Computed values

Formula	Space group	Case	Method	Remark	Result
70° asymmetric grain boundary (10 6̄ 4̄ 1)/(8 6̄ 2̄ 9̄) containing O solute atoms in close-packed hexagonal Ru	-	lowest-energy structure located, 3.97 solutes per nm²	RPBE	not checked against measurements; the solute changed the boundary's structure; a lower structure may exist	segregation energy from its most stable site in bulk Ru (negative if bound) (mean per solute atom) -2.62 eV
low-density a-InGaZnO₄ (ρ = 5.53 g/cm³)	-	In atom (with a share of the trapped electrons; neighbours O at 2.06 and 2.14 Å; nearest metal Zn at 2.56 Å; 2.48 Å from the defect) at an O vacancy holding one H (charge -1; as H on metal; the missing O was bonded to 2 In and 1 Ga; nearest metals Ga at 2.0 Å, In at 2.6 Å, In at 2.9 Å, Ga at 2.9 Å and Zn at 3.3 Å)	DFT (r2SCAN)	such values missed their lab check, which had only other elements; a learned potential made the glass; metals trap two of the electrons, and in HSE06 such forms are almost never as stable as charge +1	quadrupole coupling C_Q of ¹¹⁵In -566 MHz; field-gradient asymmetry η 0.86
two-atom system of uncharged H and Si in free space	-	lowest-energy electronic solution found, classical scattering integral over the repulsive part of the pair potential, energy as E_CM	scalar-relativistic PBE0	not checked against measurements	momentum-transfer cross section (at 100 eV) 0.697 Å²; momentum-transfer cross section (at 300 eV) 0.246 Å²; momentum-transfer cross section (at 1000 eV) 0.0682 Å²
Pca2₁ ZrO₂ with 6.25% Ge on the cation sites	-	Zr₃₀Ge₂O₆₄ SQS (one configuration), (001) film strained biaxially by +1%, collective polarization reversal, anions crossing the cation planes, Pbcm-mediated	DFT (LDA)	the same calculation in r2SCAN+rVV10 missed its lab check; real films switch at far lower fields	intrinsic coercive field from the path's steepest slope (forward) 17.3 MV/cm; intrinsic coercive field from the path's steepest slope (backward) 17.4 MV/cm
otherwise clean GaN(101̄0) surface	-	reaction CH3* + H* → CH4(g) (recombinative desorption) at two bonded surface atoms (Al-CH3 and N-H), surface cell area 1.32 nm²	r²SCAN+rVV10	-	C-H distance at the transition state (a bond that the reaction forms) 1.39 Å; Al-C distance at the transition state (a bond that the reaction breaks) 2.12 Å; N-H distance at the transition state (a bond that the reaction breaks) 1.44 Å; lower bound on the transition state's imaginary frequency 1401 cm-1
surface reaction N₂H₄(ads) + Cl(ads) → NH₂NH(ads) + HCl(ads) on Rh(211)	-	-	optB88-vdW//rev-vdW-DF2	the same calculation in rev-vdW-DF2 missed its lab check; freeing the products takes more than this barrier; a reactant or product has no intact minimum	activation barrier from the separately adsorbed reactants 1.63 eV
the gas-phase reaction Ti(nPr)(NMe2)3 → TiH(NMe2)3 + propene	-	-	PBE0-D3(BJ)	-	magnitude of the transition state's imaginary frequency 122 cm-1; C-H distance in the transition state (breaking bond) 2.016 Å; Ti-C distance in the transition state (breaking bond) 2.507 Å; Ti-H distance in the transition state (forming bond) 1.733 Å
a shorted capacitor of wurtzite AlN (0001) between W(110) electrodes	-	8 cation planes thick, bcc W strained to fit the film, abrupt single-domain model	r²SCAN+rVV10	not checked against measurements	out-of-plane zero-field polarization of the structure in the film's middle (counted from the layered hexagonal structure) 137.4 μC/cm²; electric displacement field in the film's middle 139.4 μC/cm²; out-of-plane strain in the film's middle (relative to the bulk at the same in-plane lattice) 0.2 %; mean out-of-plane polar cation-anion offset in the bulk 0.59 Å
low quartz (silica)	-	Ir in an interstitial position (Irᵢ), spin state with total moment 2 μB for defect charge +1 and 1 μB for defect charge 0, metastable form of the defect at charge +1	DD-r²SCAN	-	mass-weighted displacement ΔQ between the charge states (+1/0) 9.09 amu^½ Å; largest displacement of an atom between the charge states (+1/0) 0.52 Å
bare TiN(100) vs. amorphous SiO₂ (4.1 OH nm⁻²)	-	initial uptake of (1-ethyl-1,4-cyclohexadiene)(ethylbenzene)ruthenium after the inhibitor aniline (100 Pa; a full layer wherever it stays), precursor gas at 10 Pa	transition-state theory on r²SCAN+rVV10 (no better than guessing on published processes)	this method missed its lab check on sticking probabilities; first steps on ideal surfaces, not a film's selectivity; one patch of a glass that a learned potential made; the limits are for a further step that takes 1 s or no time; the reference surface relaxed to a lower form; the slab has a lower form; this approach missed its lab check on selectivity; uptake on SiO2 is rough; uptake on TiN(100) is rough	lower limit of log10 of the uptake rate on TiN(100) over that on SiO2 (150 °C) -70.3; lower limit of log10 of the uptake rate on TiN(100) over that on SiO2 (250 °C) -57.6; lower limit of log10 of the uptake rate on TiN(100) over that on SiO2 (350 °C) -48.5; upper limit of log10 of the uptake rate on TiN(100) over that on SiO2 (150 °C) -65.9; upper limit of log10 of the uptake rate on TiN(100) over that on SiO2 (250 °C) -50.4; upper limit of log10 of the uptake rate on TiN(100) over that on SiO2 (350 °C) -40.9
the gas-phase dissociative electron attachment e⁻ + SnCl(OMe) → SnCl⁻ + OCH3	-	-	r²SCAN-D4//ωB97X-D3(BJ)	not checked against measurements	thermochemical threshold energy at 0 K 1.86 eV
ordered Si₀.₅Ge₀.₅	F4̄3m	Ge recoil, [0.32 -0.48 1] recoil in a 144-atom cell at 0 K, 4-fold Si coordination, launched 26° from the vector to a bonded neighbour, initial line of flight passing 1.1 Å from the Si atom 2.2 Å ahead	r²SCAN molecular dynamics	-	greatest kinetic energy of any other atom (after a recoil of 6.91 eV) 2.3 eV; greatest kinetic energy of any other atom (after a recoil of 8.29 eV) 2.8 eV; greatest kinetic energy of any other atom (after a recoil of 9.95 eV) 3.4 eV; greatest kinetic energy of any other atom (after a recoil of 11.9 eV) 4.1 eV; greatest kinetic energy of any other atom (after a recoil of 14.3 eV) 4.9 eV; greatest kinetic energy of any other atom (after a recoil of 15.7 eV) 5.4 eV
a-In–Ga–Zn–O with cation ratio In:Ga:Zn = 2:1:1	-	O atom (neighbours Zn at 1.93 Å (which has 4 O), In at 2.09 Å (4 O), In at 2.29 Å (5 O), Zn at 2.42 Å (5 O); 2.71 Å from the defect) at an O vacancy (charge +2; the missing O was bonded to 2 In and 1 Ga; nearest metals In at 2.2 Å, Ga at 2.7 Å, Zn at 2.7 Å, In at 2.7 Å and Zn at 3.0 Å), broadening width 1 eV, energies corrected to reproduce the experimental peak in ZnO	LAK with a full core hole on r²SCAN geometries	such values missed their lab check; a learned potential made the glass	peak energy of the O K-edge absorption (5th of 7 peaks) 538.5 eV; peak energy of the O K-edge absorption (6th of 7 peaks) 541.2 eV; peak energy of the O K-edge absorption (7th of 7 peaks) 545.5 eV
CH₃C(ads) → CH₂C(ads) + H(ads) on Si-terminated IrSi(011) (axes b < a < c)	-	-	r²SCAN+rVV10//rev-vdW-DF2	not checked against measurements	reaction energy (each species adsorbed separately) -0.14 eV
gaseous SOF2	-	name: thionyl fluoride	binary-encounter-Bethe (BEB) theory on Hartree-Fock orbitals with an ωB97M-V threshold	not checked against measurements	electron-impact ionization rate coefficient (Maxwellian electrons, kT = 2 eV) 2.1e-17 m³/s; electron-impact ionization rate coefficient (Maxwellian electrons, kT = 3 eV) 2.8e-16 m³/s; electron-impact ionization rate coefficient (Maxwellian electrons, kT = 5 eV) 2.8e-15 m³/s; electron-impact ionization rate coefficient (Maxwellian electrons, kT = 10 eV) 2.2e-14 m³/s
decomposition of surface-bound CH₃CHC to surface-bound CH₂CHC and hydrogen adatom on Mo(110)	-	-	optB88-vdW//rev-vdW-DF2	not checked against measurements	reaction energy (each species adsorbed separately) -0.50 eV
O vacancy near the amorphous HfO₂/amorphous InGaZnO₄ interface	-	6.5 Å from interface 2 in a-InGaZnO₄, coordinated by 1 Ga, 1 In and 1 Zn	DFT (r2SCAN)	one site in one model; one charge is only metastable; the glass itself may hold the carrier; a nearby site is lower; a lower state of another sort isn't counted; a lower structure may be missing; the same calculation in HSE06 missed its lab check	transition level above valence band of amorphous InGaZnO4 (+2/+1) 1.62 eV
the gas-phase dissociative electron attachment e⁻ + WO2H → WO2 + H⁻	-	-	B2GP-PLYP-D3(BJ)//ωB97X-D3(BJ)	not checked against measurements	thermochemical threshold energy at 0 K 2.77 eV
titanium diboride (TiB₂)	P6/mmm	Ag atom occupying a B lattice site (AgB)	PBEsol on r²SCAN geometries	not checked against measurements; may not be converged with the cell's size	solution energy (against bulk Ag and bulk B) 7.29 eV
gas-phase reaction Hf(CH3O)(MeCp)2(CH3) + cyclo[CH2SiH2CH2SiH2] → Hf(CH2SiH2CH2SiH2CH3)(CH3O)(MeCp)2	-	second reactant: a molecular model of a carbosilane ring of two Si; surface modeled: a low-k organosilicate	transition-state theory with Eckart tunneling on PW6B95-D3(BJ)//ωB97X-D3(BJ)	not checked against measurements; another of the model's groups binds in the highest saddle, which may lie too low	log10 of the rate constant in cm³ molecule⁻¹ s⁻¹ (100 °C, high-pressure limit) -39.2; log10 of the rate constant in cm³ molecule⁻¹ s⁻¹ (200 °C, high-pressure limit) -34.6; log10 of the rate constant in cm³ molecule⁻¹ s⁻¹ (300 °C, high-pressure limit) -31.5; log10 of the rate constant in cm³ molecule⁻¹ s⁻¹ (400 °C, high-pressure limit) -29.3
copper (Cu)	Fm3̄m	P in an interstitial position (Pᵢ), preferred site, P with 6 neighboring Cu, host Cu displaced from regular lattice positions, P referenced to gas-phase P2	DFT (r2SCAN)	not checked against measurements	solution energy (without zero-point energy) 1.43 eV; solution energy (with zero-point energy) 1.47 eV
wurtzite gallium nitride	P6₃mc	B–O complex (BGa–ON), charge +1, atom: B with 3 N at 1.53 to 1.54 Å, part of the defect	PBEsol ΔSCF on r²SCAN geometries	such values missed their lab check, which had only other elements	core-level B 1s binding-energy shift (relative to B on Ga's site at charge 0) 0.35 eV
Si2N2O	Cmc21	vacancy of Si, net spin 0 μB at charge 0 and 1 μB at charge -1, in a metastable form at charge -1	hybrid DFT (HSE06)	one charge is never the lowest (negative U); such values missed their lab check	relaxation energy (charge 0, from the geometry of charge -1) 1.14 eV; Huang Rhys factor (charge 0, from the geometry of charge -1) 15; effective phonon energy (charge 0, along the 0/-1 configuration coordinate) 67 meV; relaxation energy (charge -1, from the geometry of charge 0) 1.16 eV; Huang Rhys factor (charge -1, from the geometry of charge 0) 16; effective phonon energy (charge -1, along the 0/-1 configuration coordinate) 65 meV
ZrO₂ in the tetragonal P42/nmc phase with 12.5% yttrium and 6.25% tungsten substitution on the cation sublattice	-	σ = 0, single SQS configuration, Zr₂₆Y₄W₂O₆₄	DFT (LDA)	the same calculation in r2SCAN+rVV10 missed its lab check	mean static permittivity (at fixed strain) 33.6; lowest principal static permittivity (at fixed strain) 26.1; middle principal static permittivity (at fixed strain) 33.9; highest principal static permittivity (at fixed strain) 40.7
the reaction SiHCl2* → SiCl2* + H* on Si-terminated C54-TiSi2(111)	-	-	optB88-vdW//rev-vdW-DF2	the same calculation in rev-vdW-DF2 missed its lab check	activation barrier from the adsorbed reactant 0.36 eV
bare Co(0001)	-	Cl atom (in Cl2MoO; bonded to Mo, and to Co of the surface) of the adsorbed product of the step MoO2Cl2 → MoOCl2* + O*, coverage 1.19 per nm²	r²SCAN on r²SCAN+rVV10 geometries	the product may have lower forms	Bader charge of Cl (ground state) -0.52 e; Bader charge of Cl (with the core hole, counting its charge) -0.02 e; adsorbate's gain of Bader electrons with the core hole (which overstates the charge transfer) 0.74
individual Ir adatom on the (111) face of iridium	-	-	r²SCAN+rVV10	this method missed its lab check on metal adatoms	adsorption energy from the free atom (negative if bound) -5.420 eV
N_O in amorphous In-Ga-Zn-O (In:Ga:Zn = 2:2:1)	-	at an O site with original bond lengths of 1.82 and 1.86 Å (Ga–O) and 1.95 Å (Zn–O), E_F at the CBM, relative to ½N₂ and ½O₂	DFT (r2SCAN)	a learned potential made the glass; not checked against measurements, and a related check on crystals missed; a single hole may be bound too weakly; one site in one model	formation energy (charge 0) 4.36 eV
SiI₂* on Si-terminated Mo₅Si₃(110)	-	-	detailed balance with unit sticking on RPBE//rev-vdW-DF2	the same calculation in rev-vdW-DF2 missed its lab check on binding energies	log10 of the desorption rate constant in s⁻¹ (200 °C) -1.2; log10 of the desorption rate constant in s⁻¹ (300 °C) 2.0; log10 of the desorption rate constant in s⁻¹ (400 °C) 4.2
dissociative electron attachment to gas-phase BCl(AsH₃) producing BCl⁻ and AsH₃	-	-	PBE0-D3(BJ)//ωB97X-D3(BJ)	not checked against measurements; the neutral has a lower form	thermochemical threshold energy at 0 K -0.03 eV
gas-phase reaction ScCp2(OiPr) → ScCp2 + OiPr	-	-	a collision-limit estimate on ωB97M-V//PBE0-D3(BJ)	not checked against measurements; unsure, as CCSD(T) disagrees	log10 of an upper bound on the high-pressure rate constant in s⁻¹ (200 °C) -28.3; log10 of an upper bound on the high-pressure rate constant in s⁻¹ (300 °C) -19.9; log10 of an upper bound on the high-pressure rate constant in s⁻¹ (400 °C) -13.9
(2×1)-reconstructed Si(100) carrying one H on every dimer atom	-	etch step (*Si)Si(OH)3 + HF(g) → *SiH + SiF(OH)3(g) (HF breaking the last Si-Si back bond; once the site has reacted with 2 H2O), surface unit cell of 1.18 nm²	ωB97M-V//r²SCAN+rVV10	not checked against measurements	adsorption energy before reaction (negative if bound) -0.44 eV; reaction energy (from the separated reactants to the separated products) -1.52 eV; reaction energy (from the separated reactants to the adsorbed products, before desorption) -1.99 eV; desorption energy of the gaseous product 0.47 eV